DFT results

surface reaction MoO2Cl2_ads → MoOCl2_ads + O_ads on Mo(321) with 5.4 × 10¹⁴ cm⁻² of preadsorbed Al, in-plane cell area 1.11 nm²; harmonic transition-state theory on r2SCAN+rVV10//rev-vdW-DF2 (remark: the same calculation in rev-vdW-DF2 missed its lab check on clean surfaces' barriers; it may split as it lands; may be too fast, as any rise to the separated fragments isn't counted); log10 of the forward rate constant in s⁻¹ (200 °C) 7.9; log10 of the forward rate constant in s⁻¹ (300 °C) 8.8; log10 of the forward rate constant in s⁻¹ (400 °C) 9.4
reaction Co(tmeda)Cl2* → CoCl2* + tmeda* on Co/Si-terminated CoSi(100) precovered with 20.5 Co per nm², 1.56 nm² cell, tmeda: tetramethylethylenediamine; harmonic transition-state theory on optB88-vdW//rev-vdW-DF2 (remark: the same calculation in rev-vdW-DF2 missed its lab check on clean surfaces' barriers; an adsorbed state may be short-lived; it may split as it lands; only an estimate, as no saddle converged; may be too fast, as any rise to the separated fragments isn't counted); log10 of the forward rate constant in s⁻¹ (200 °C) 11.9; log10 of the forward rate constant in s⁻¹ (300 °C) 12.3; log10 of the forward rate constant in s⁻¹ (400 °C) 12.6
the reaction Ni(tmeda)Cl2* → Ni(tmeda)Cl* + Cl* on Ni/Si-terminated NiSi(111) precovered with 2.6 Si per nm², 1.54 nm² cell, tmeda: tetramethylethylenediamine; harmonic transition-state theory on optB88-vdW//rev-vdW-DF2 (remark: the same calculation in rev-vdW-DF2 missed its lab check on clean surfaces' barriers; an adsorbed state may be short-lived; the surface itself rearranges; may be too fast, as any rise to the separated fragments isn't counted; further bonds break past the saddle); log10 of the forward rate constant in s⁻¹ (200 °C) 10.4; log10 of the forward rate constant in s⁻¹ (300 °C) 10.8; log10 of the forward rate constant in s⁻¹ (400 °C) 11.0
reaction Hf(N(CH3)2)3(Cp)* + H* → Hf(N(CH3)2)2(Cp)* + HN(CH3)2* on Si-terminated HfSi(210) (axes b < c < a); harmonic transition-state theory on r2SCAN+rVV10//rev-vdW-DF2 (remark: the same calculation in rev-vdW-DF2 missed its lab check on barriers; only an estimate, as no saddle converged); log10 of the forward rate constant in s⁻¹ (200 °C, per site at unit coverages) -6.2; log10 of the forward rate constant in s⁻¹ (300 °C, per site at unit coverages) -3.1; log10 of the forward rate constant in s⁻¹ (400 °C, per site at unit coverages) -0.8; log10 of the backward rate constant in s⁻¹ (300 °C, per site at unit coverages) -18.6
cyclo[C(CH3)(O)CHCCCH]* → CH3C(O)CHCCCH* on Rh(100); harmonic transition-state theory on r2SCAN+rVV10//rev-vdW-DF2 (remark: the same calculation in rev-vdW-DF2 missed its lab check on barriers); log10 of the forward rate constant in s⁻¹ (200 °C) 1.9; log10 of the forward rate constant in s⁻¹ (300 °C) 4.0; log10 of the forward rate constant in s⁻¹ (400 °C) 5.5; log10 of the backward rate constant in s⁻¹ (300 °C) -4.6
Ni(N,N,N',N'-tetramethylethylenediamine)Cl2* + Al(CH3)3* → Ni(N,N,N',N'-tetramethylethylenediamine)Cl* + Al(CH3)3Cl* on Al-terminated Ni2Al3(10-11), tmeda: tetramethylethylenediamine; harmonic transition-state theory on RPBE//rev-vdW-DF2 (remark: only an estimate, as no saddle converged); log10 of the forward rate constant in s⁻¹ (200 °C, per site at unit coverages) 8.1; log10 of the forward rate constant in s⁻¹ (300 °C, per site at unit coverages) 9.1; log10 of the forward rate constant in s⁻¹ (400 °C, per site at unit coverages) 9.8; log10 of the backward rate constant in s⁻¹ (300 °C, per site at unit coverages) 3.5
elementary step AlH(CH3)2F* → AlH(CH3)F* + CH3* on RuAl(110) with mixed Al/Ru termination; harmonic transition-state theory on r2SCAN+rVV10//rev-vdW-DF2 (remark: the same calculation in rev-vdW-DF2 missed its lab check on barriers; the slab's lower magnetic state isn't used); log10 of the forward rate constant in s⁻¹ (200 °C) 10.0; log10 of the forward rate constant in s⁻¹ (300 °C) 10.4; log10 of the forward rate constant in s⁻¹ (400 °C) 10.7; log10 of the backward rate constant in s⁻¹ (300 °C, per site at unit coverages) 2.0
CH2OH* → HCHO* + H* on Ir(100); harmonic transition-state theory on optB88-vdW//rev-vdW-DF2 (remark: the same calculation in rev-vdW-DF2 missed its lab check on barriers); log10 of the forward rate constant in s⁻¹ (200 °C) 8.5; log10 of the forward rate constant in s⁻¹ (300 °C) 9.2; log10 of the forward rate constant in s⁻¹ (400 °C) 9.8; log10 of the backward rate constant in s⁻¹ (300 °C, per site at unit coverages) 5.6